Computed values

RhCoAl2 (space group Fm-3m) | HSE12s | density of states within about 0.4 eV of the Fermi energy 0.247 states/eV per atom
trigonal Ta2Ru (space group P-3m1, trigonal), point defect Os_Ru, 1 in 12 | DFT-PBEsol | density of states within about 0.4 eV of the Fermi energy 0.510 states/eV per atom
Zr2NbSe6, As substituting for Se (next to 1 Nb and 2 Zr) in a sheet, 1 in 18 | GFN1-xTB (tight binding) (remark: doubtful: the cells may differ in a second way, such as a distortion that only some of them made, so their differences needn't come from the stated change) | density of states within about 0.4 eV of the Fermi energy 0.671 states/eV per atom
orthorhombic ReFe (space group Pmma, orthorhombic) | BLYP | density of states within about 0.4 eV of the Fermi energy 0.984 states/eV per atom